First-principles data

| crystal | symmetry | case | functional | remark | result |
|---|---|---|---|---|---|
| Ni2 Pt1 Zr5 | P-4m2 | - | PBEsol | doubtful: the cell and its end members may not have kept one structure | energy of mixing ΔE_mix (reference states: Zr5Pt3 and Zr5Ni3, both in space group P-4m2) -0.650 meV per atom |
| Ag1 Cl1 Cs2 | Cmcm | (001) surface, 4.9 Å film | HSE06 | - | conduction band minimum below the vacuum level 1.60 eV |